Calculated properties

Formula & Space group & System & Functional & Result \\
\hline
La$_6$PtSe$_5$ & C2/m & - & GGA-PBEsol & electronic DOS in a window of about ±0.4 eV centered on the Fermi energy 0.583 states/eV per atom; arithmetic mean of the Voigt and Reuss shear moduli 33.89 GPa; E$_{VRH}$ 88.36 GPa; Poisson's ratio (Voigt–Reuss–Hill average) 0.304; longitudinal sound velocity v$_l$ (polycrystalline) 4.080 km s⁻¹; isotropic aggregate V$_S$ 2.167 km s⁻¹ \\
LaZrTaN$_3$ & P2$_1$/m & - & optPBE-vdW & electronic DOS in a window of about ±0.4 eV centered on the Fermi energy 0.336 states/eV per atom \\
MnFe$_3$B$_4$ & Pmm2 & neutral O in an interstitial position, 32-atom cell & r²SCAN & electronic DOS in a window of about ±0.4 eV centered on the Fermi energy 0.436 states/eV per atom; spin polarization ratio near the Fermi energy -21.77 %; cell spin magnetic moment 31.92 μB; highest spin moment of any atom 2.399 μB \\
Cu6InSi & Pmm2 & - & GAM & electronic DOS in a window of about ±0.4 eV centered on the Fermi energy 0.285 states/eV per atom \\
Sc$_3$Ru$_2$IrAl$_3$ & P-62m & neutral Sc vacancy defect, 27-atom cell & rSCAN & electronic DOS in a window of about ±0.4 eV centered on the Fermi energy 0.558 states/eV per atom \\
MgW$_2$O$_6$ & Pmn2$_1$ & Li-for-Mg substitution, 1 in 4 & HISS & electronic DOS in a window of about ±0.4 eV centered on the Fermi energy 0.229 states/eV per atom \\
Ti2Ta5Nb & I4/mmm & neutral Nb-on-Ti antisite, 32-atom cell & GGA-PBEsol & electronic DOS in a window of about ±0.4 eV centered on the Fermi energy 1.447 states/eV per atom \\
ZnWN$_2$ & P6$_3$mc & Bi-for-W substitution, 1 in 8 & GGA-PBEsol & electronic DOS in a window of about ±0.4 eV centered on the Fermi energy 0.155 states/eV per atom \\
Ag$_4$Au$_4$Sn & Imm2 & - & vdW-DF2 & electronic DOS in a window of about ±0.4 eV centered on the Fermi energy 0.309 states/eV per atom; ΔH$_{mix}$ relative to Au$_8$Sn (I4/mmm) and Ag$_8$Sn (I4/mmm) -44.31 meV atom⁻¹ \\
BaSrMgPd & R3m & - & DFT-LDA & electronic DOS in a window of about ±0.4 eV centered on the Fermi energy 0.619 states/eV per atom \\
WVO4 & P-421m & Nb substituting for W, 25% Nb & GGA-PBEsol & electronic DOS in a window of about ±0.4 eV centered on the Fermi energy 0.401 states/eV per atom; spin polarization ratio near the Fermi energy 10.36 %; highest spin moment of any atom 1.226 μB \\
Fe$_8$Al & I4/mmm & Co-for-Fe substitution (next to 1 Al and 13 Fe), 1 in 24 & HSEsol & electronic DOS in a window of about ±0.4 eV centered on the Fermi energy 0.378 states/eV per atom; spin polarization ratio near the Fermi energy -44.53 %; cell spin magnetic moment 66.2 μB; highest spin moment of any atom 3.033 μB \\
Hf$_5$Mo$_5$Ge$_6$ & P321 & neutral Mo vacancy defect (14-fold site), 32-atom cell & DFT-LDA & electronic DOS in a window of about ±0.4 eV centered on the Fermi energy 0.668 states/eV per atom \\
Zn$_4$CdIn$_3$Ga$_4$ & I4mm & - & DFT-LDA & electronic DOS in a window of about ±0.4 eV centered on the Fermi energy 0.392 states/eV per atom \\
Mn6Co2Al7Ge & Amm2 & close pair & r²SCAN+rVV10 & electronic DOS in a window of about ±0.4 eV centered on the Fermi energy 0.473 states/eV per atom; spin polarization ratio near the Fermi energy -20.49 %; cell spin magnetic moment 31.93 μB; highest spin moment of any atom 2.952 μB \\
Zr$_4$CuP & P4/mcc & neutral P-on-Cu antisite, 24-atom cell & MVS & electronic DOS in a window of about ±0.4 eV centered on the Fermi energy 0.751 states/eV per atom \\